DFT results

## h-BN (P63/mmc), N on B's site next to a vacancy of B, at the measured lattice, charge +2, C2v symmetry
RPBE results
remark: the defect's name may not fit its relaxed structure
average N–N separation (2 neighbors) for one of the two defect N atoms: 1.349 angstrom
bond length N–N, 2nd shortest at the defect: 1.343 angstrom